First-principles data

MnFe4B2P [I4/mcm], (001) surface by DFT-r2SCAN → Ead of F using r²SCAN -0.644 eV
Ti2ZnGa3 [Cmmm, orthorhombic], (1 3 1) slab by DFT-r2SCAN → Ead of F using r²SCAN -1.909 eV